Simulation summary

HSE06+D3 predicts that C$_{7}$H$_{5}$P in Pc (+1% uniaxial deformation along [010], cell otherwise fixed) (remark: doubtful: the cell may not be fully relaxed) has an average electron effective mass of 2.17 mₑ.
r²SCAN+rVV10 predicts that Ga$_{3}$Al$_{3}$P$_{4}$Sb$_{2}$ in P3m1 (remark: doubtful: the gap is so narrow that the bands may be inverted) has an average electron effective mass of 0.12 mₑ.
PBEsol gives LaBiAl$_{2}$O$_{6}$ in P4/mmm an average electron effective mass of 0.41 mₑ.
GLLB-SC gives Sr$_{2}$CPNIBr in Pm (remark: doubtful) an average electron effective mass of 2.35 mₑ.
HISS+SOC predicts that C4Br4S3 in P-1 (on the lattice of C4Cl4S3) has an average electron effective mass of 1.46 mₑ.
PBEsol predicts that ZnSnN$_{2}$ in Pna2$_{1}$ (in the ZnGeN$_{2}$ lattice) has an average electron effective mass of 0.08 mₑ.
r²SCAN+SOC predicts that CaO in P6$_{3}$/mmc has an average electron effective mass of 0.84 mₑ. Experimentally, CaO (phase not stated) has an electron mass of 0.5 m_e (700 K, Hall mobility).
SCAN predicts that BiMoN3 in Ama2 (+2% uniaxial strain along [100]) has an average electron effective mass of 0.37 mₑ.
r²SCAN+D4 gives CCl$_{3}$F$_{3}$Si in C2/m (at a pressure of 3 GPa) an average electron effective mass of 1.58 mₑ.
rVV10 gives C$_{6}$H$_{6}$In$_{2}$F$_{2}$O$_{4}$ in P$\bar{1}$ an average electron effective mass of 0.97 mₑ.
LDA predicts that NaMgSbCl$_{6}$ in P312 has an average electron effective mass of 0.95 mₑ.
PBEsol predicts that Cs2Se4U in I4/mmm, tetragonal has an average electron effective mass of 0.59 mₑ.
r²SCAN+D3(BJ) predicts that Sn$_{2}$H$_{6}$Cl$_{5}$SeTa in Cmc2$_{1}$ (remark: doubtful) has an average electron effective mass of 3.87 mₑ.
r²SCAN gives Li$_{2}$MnSnS$_{4}$ in Pc an average electron effective mass of 0.88 mₑ.
r²SCAN gives titanite-type CaGe2O5 in C2/c (at 8 GPa) an average electron effective mass of 0.37 mₑ.
LDA predicts that TiSiO4 in Cmmm has an average electron effective mass of 0.82 mₑ.